a (101)-oriented tetragonal Fe4NbPt5 surface in P4/mmm (10.8 Å film) was studied in DFT-HSE06, where its work function equals 4.48 eV.

Within r2SCAN-L, a (100)-oriented orthorhombic Sc2Zn surface in Pnma (12.3 Å film) is found to have a work function of 2.92 eV.

a (100)-oriented tetragonal Ge2Ir2Sr surface in I4/mmm (4.2 Å film) was studied in r2SCAN+SOC, where its work function equals 4.17 eV.

Within r2SCAN+SOC, a (110)-oriented tetragonal Ag2Al2Sr surface in P4/nmm (4.4 Å film) is found to have a work function of 3.39 eV.

a (001)-oriented tetragonal ordered Zr0.8Ti0.2C surface in I4/mmm (11.5 Å film) was studied in DFT-PBEsol, where its work function equals 4.19 eV.

Within MS1, a (001)-oriented orthorhombic AuNbPt surface in Cmcm (6.9 Å film) is found to have a work function of 4.93 eV.

a (10-10)-oriented trigonal AgAl5 surface in P-3m1 (7.4 Å film) was studied in DFT (LDA), where its work function equals 4.37 eV.

Within DFT (LDA), a (10-10)-oriented film of CaSn2 (about 12 Å thick, with Ge for the outermost Sn) (remark: doubtful) is found to have a work function of 4.45 eV.

a (010)-oriented orthorhombic Rh5Ti6V surface in Cmmm (12.9 Å film) was studied in DFT-r2SCAN, where its work function equals 4.43 eV.

A (001) film of ZrGe3 (about 10 Å thick, with Hf for the outermost Zr) was studied in HISS (remark: doubtful: this k-mesh is coarse for a metal), where its work function equals 4.40 eV.

a (10-11)-oriented hexagonal Ge6HfNi6 surface in P6/mmm (3.8 Å film) was studied in DFT-PBEsol, where its work function equals 4.70 eV.

Within HISS, a (100)-oriented tetragonal C4MoNb2Ti surface in I-4m2 (8.8 Å film) is found to have a work function of 3.77 eV.

Within HSE12s, the (10-10) surface of Zr3Pt2AuAl3 in P-62m (11.8 Å film) is found to have a work function of 3.64 eV.

a (001)-oriented orthorhombic Al2BaPt surface in Cmcm (3.7 Å film) was studied in DFT-PBEsol, where its work function equals 3.32 eV.

Within DFT-PBEsol, a (010)-oriented film of FeMn5 (about 11 Å thick) (remark: doubtful) is found to have a work function of 4.85 eV.

Within DFT-PBEsol, the (100) surface of GdCu2Ge2 in I4/mmm (6.0 Å film) is found to have a work function of 4.17 eV.